When rhombohedral Al1 In1 [R$\bar{3}$m] is calculated with PBEsol, the N(E) within ~0.2 eV of E$_F$ is 0.430 states/eV per atom and the average v$_F$ is 13.75 10⁵ m/s.
When Li2AgHF2 [P-3m1] (-2.25% biaxial strain in the (0001) plane, other dimensions held) is calculated with PBE (remark: doubtful), the N(E) within ~0.2 eV of E$_F$ is 0.057 states/eV per atom.